{"formula": "CuLaSi", "sg": "#71", "xc": "r²SCAN", "mean Bader basin volume (La) [Å³]": 22.4, "mean Bader basin volume (Cu) [Å³]": 18.6, "mean Bader basin volume (Si) [Å³]": 23.3}
{"formula": "CrRb2Se6U2", "sg": "#12", "xc": "r2SCAN+rVV10", "mean Bader basin volume (Rb) [Å³]": 29.2, "mean Bader basin volume (Cr) [Å³]": 11.7, "mean Bader basin volume (U) [Å³]": 21.5, "mean Bader basin volume (Se) [Å³]": 36.2}
{"formula": "CoGa3Pt12", "sg": "#123", "xc": "r²SCAN", "mean Bader basin volume (Co) [Å³]": 9.7, "mean Bader basin volume (Pt) [Å³]": 16.4, "mean Bader basin volume (Ga) [Å³]": 10.2}
{"formula": "Bi4MgRh6", "sg": "#187", "xc": "r²SCAN", "mean Bader basin volume (Mg) [Å³]": 8.1, "mean Bader basin volume (Rh) [Å³]": 19.5, "mean Bader basin volume (Bi) [Å³]": 21.8}
{"formula": "ordered RuI2.5Cl0.5", "sg": "#38", "xc": "r2SCAN+rVV10", "mean Bader basin volume (Ru) [Å³]": 15.2, "mean Bader basin volume (I) [Å³]": 38.7, "mean Bader basin volume (Cl) [Å³]": 28.0}
{"formula": "Hg2C2S3I4", "sg": "P21/c", "xc": "r2SCAN+rVV10", "mean Bader basin volume (Hg) [Å³]": 26.0, "mean Bader basin volume (C) [Å³]": 10.6, "mean Bader basin volume (S) [Å³]": 24.9, "mean Bader basin volume (I) [Å³]": 44.0}
{"formula": "CoGeMn", "sg": "#156", "xc": "r²SCAN", "mean Bader basin volume (Mn) [Å³]": 10.9, "mean Bader basin volume (Co) [Å³]": 12.5, "mean Bader basin volume (Ge) [Å³]": 15.1}
{"formula": "C10H12N4O", "sg": "#13", "xc": "r2SCAN+rVV10", "mean Bader basin volume (C) [Å³]": 10.7, "mean Bader basin volume (H) [Å³]": 5.2, "mean Bader basin volume (O) [Å³]": 19.1, "mean Bader basin volume (N) [Å³]": 13.6}
{"formula": "CuPt6Zn3", "sg": "#11", "xc": "r²SCAN", "mean Bader basin volume (Pt) [Å³]": 17.2, "mean Bader basin volume (Cu) [Å³]": 10.2, "mean Bader basin volume (Zn) [Å³]": 10.0}
{"formula": "Sc6AuZn5", "sg": "Cmmm", "xc": "r²SCAN", "mean Bader basin volume (Sc) [Å³]": 12.0, "mean Bader basin volume (Au) [Å³]": 30.7, "mean Bader basin volume (Zn) [Å³]": 24.0}
{"formula": "Al2NbTi", "sg": "#119", "xc": "r²SCAN", "mean Bader basin volume (Ti) [Å³]": 11.9, "mean Bader basin volume (Nb) [Å³]": 21.4, "mean Bader basin volume (Al) [Å³]": 16.2}
{"formula": "Ge2LaNb2", "sg": "#139", "xc": "r²SCAN", "mean Bader basin volume (La) [Å³]": 21.7, "mean Bader basin volume (Nb) [Å³]": 18.3, "mean Bader basin volume (Ge) [Å³]": 23.1}